Simulation summary

When an In atom (bonded to 6 O; 3.21 Å from the defect) at an O vacancy holding two H (charge +2; as one H on metal and a hydroxyl; the missing O was bonded to 1 In, 1 Ga and 2 Zn; nearest metals Ga at 1.8 Å, In at 2.1 Å, Zn at 2.4 Å, Zn at 2.5 Å and In at 3.5 Å) in amorphous InGaZnO4 generated with a cooling rate of 270 K/ps is calculated with LAK on r2SCAN geometries (remark: such values missed their lab check, which had only other elements; a learned potential made the glass), the QCC C_Q for In-115 is -195 MHz.